Simulation summary

Na2LaYSe4 (No. 10)
functional: r²SCAN
a: 7.348 Å
unit cell dimension b: 4.250 Å
c lattice constant: 7.370 Å